First-principles data

When an In atom (bonded to 4 O; 3.65 Å from the defect) at an O vacancy with one H 4.0 Å away (charge -1; as H on metal; the missing O was bonded to 2 Ga and 2 Zn; the metals nearest to the vacant site are Ga at 1.3 Å, Zn at 1.8 Å, Zn at 2.0 Å, Zn at 3.1 Å and Ga at 3.6 Å) in amorphous oxide with a metal composition of In:Ga:Zn = 1:3:6 is calculated with DFT-r2SCAN (remark: not checked against measurements; a learned potential made the glass; metals trap two of the electrons, and in HSE06 such forms are almost never as stable as charge +1; includes a lasting rearrangement of the glass; without the cell's charged background, about 0.2 eV higher per unit of positive charge; with the core hole its sign may differ), the initial-state In 1s binding-energy shift (relative to its element's mean in the defect-free film) is 0.44 eV and the initial-state In 1s binding-energy shift (relative to the same atom without the defect) is -0.01 eV.